Computed values

At the r²SCAN level, Fe$_{5}$Pt$_{4}$ (space group I4/mmm, no. 139) shows a d ln M/d ln V of 0.37 and a bulk modulus of 208 GPa.
At the r²SCAN level, Ta5NbMo6 (space group Immm) shows an ε$_{1}$ at 633 nm of -3.0 and an absorptive part ε$_{2}$ of the complex permittivity for 633 nm light of 17.
According to HSE, Sn$_{4}$GeSe$_{6}$ (space group Cc, no. 9) has a theoretical direct band gap of 1.19 eV, a theoretical E$_{gap}$ with SO coupling of 1.06 eV and a theoretical minimum direct band gap with spin-orbit coupling of 1.10 eV.
According to r²SCAN+U, CoP$_{2}$O$_{6}$ (space group C2/c, no. 15) has a formation energy per atom of -2.2 eV atom⁻¹.
According to r²SCAN+rVV10, Tl$_{4}$ScBr$_{7}$ (space group C2/m, no. 12) has a m$_{e}$* of 3.10 m_0.
At the r²SCAN+U level, BiMnSnO6 (space group Pc) shows a stiffness coefficient c$_{46}$ of -14.3 GPa.
At the r²SCAN+rVV10 level, CH3NH3InI3 (space group Pm) shows a density of states at the Fermi level of 0.086 per eV per atom.
According to HSE, C$_{10}$S$_{2}$Cl$_{6}$ (space group Pc, no. 7) has a theoretical E$_{gap}$ of 2.7 eV.
According to r²SCAN+rVV10, ordered InBr$_{0.5}$Cl$_{0.5}$ (space group Amm2, no. 38) has a valence-band density-of-states effective mass of 0.68 m_0, an effective DOS N$_{v}$ (T = 300 K) of 1.4e+19 per cm³ and an energy offset between the first and second valence bands of 1.73 eV.
According to r²SCAN, Y5Si4 (space group P21/c) has a K/μ of 1.72, a longitudinal speed of sound of 5.55 km/s, a shear-wave speed c$_{s}$ of 3.17 km/s, a Debye velocity of 3.53 km/s, a Θ$_{D}$ of 367 K and a lower limit of lattice thermal conductivity of 0.81 W/m·K.
At the HSE level, AlPNCl$_{5}$ (space group P$\bar{1}$, no. 2) shows a theoretical E$_{gap}$ of 5.5 eV.
According to r²SCAN+U, monoclinic Li$_{2}$V$_{2}$(PO$_{4}$)$_{3}$ has a m$_{e}$* of 18.00 m_0.
According to r²SCAN, Nb$_{2}$Ga$_{3}$ (space group P4/m, no. 83) has a PDOS(E$_{F}$) of niobium 4d orbitals per eV per atom of Nb of 0.93, a PDOS(E$_{F}$) of gallium 4s orbitals per eV per atom of Ga of 0.024 and a PDOS(E$_{F}$) of gallium 4p orbitals per eV per atom of Ga of 0.12.
According to r²SCAN, TmNiC$_{2}$ (space group Amm2, no. 38) (remark: metallic, and in good metals electrons carry most of the heat) has a K/μ of 1.61, a longitudinal speed of sound of 5.99 km/s, a shear-wave speed c$_{s}$ of 3.49 km/s, a Debye velocity of 3.87 km/s, a Θ$_{D}$ of 510 K and a lower limit of lattice thermal conductivity of 1.4 W/m·K.
At the GW (G₀W₀@r²SCAN) level, Sr$_{2}$Pt$_{3}$O$_{8}$ (space group R$\bar{3}$m, no. 166) shows a theoretical direct band gap of 2.76 eV, a quasiparticle weight at the valence band maximum of 0.75, a Z factor at the conduction band edge of 0.76, a theoretical E$_{gap}$ with SO coupling of 2.66 eV and a theoretical minimum direct band gap with spin-orbit coupling of 2.83 eV.
According to r²SCAN+rVV10, Hf$_{4}$Fe$_{2}$Bi$_{5}$ (space group P2/m, no. 10) has a density of states at the Fermi level of 0.48 per eV per atom.
At the r²SCAN+rVV10 level, C$_{3}$H$_{3}$NO$_{2}$S$_{2}$ (space group P2$_{1}$/c, no. 14) shows an electric field gradient V$_{zz}$ at N of 2.16 ×10²¹ V/m², a N quadrupolar asymmetry parameter η$_{Q}$ of 0.94, an abs(C$_{Q}$) for N of 1.07 MHz and a highest N NQR frequency of 1.05 MHz.
According to r²SCAN + spin-orbit coupling, C36H29N3O8 (space group P1) has a valence-band spin splitting Δ$_{v}$ of 0.00 meV and a conduction band spin-splitting energy of 0.00 meV.
According to r²SCAN, V$_{4}$Al$_{2}$CN (space group P$\bar{3}$m1, no. 164) has an average interband dielectric loss factor ε″ over the 800–2500 nm band of 27.
According to r²SCAN+rVV10, Sb8S3 (space group R-3m) has an average atomic basin volume of antimony from Bader analysis of 28.5 Å3 and an average atomic basin volume of sulfur from Bader analysis of 26.0 Å3.
At the r²SCAN level, Y2FeNi9 (space group Cmmm) shows a density of states at the Fermi level of 0.68 per eV per atom.
At the r²SCAN level, CaTiTeO6 (space group P-31c) shows a m* of holes parallel to the (001) plane of 6.8 m_0 and a c-axis hole mass m$_{h}$,c of 9.8 m_0.
According to r²SCAN+rVV10, C$_{10}$H$_{13}$NO$_{3}$ (space group P$\bar{1}$, no. 2) has a ⟨q$_{Bader}$⟩(C) of 0.39 e, a ⟨q$_{Bader}$⟩(H) of 0.08 e, a ⟨q$_{Bader}$⟩(O) of -1.19 e and a ⟨q$_{Bader}$⟩(N) of -1.34 e.
According to r²SCAN, HfCrSi (space group Pnma, no. 62) has a d ln M/d ln V of 1.78 and a bulk modulus of 132 GPa.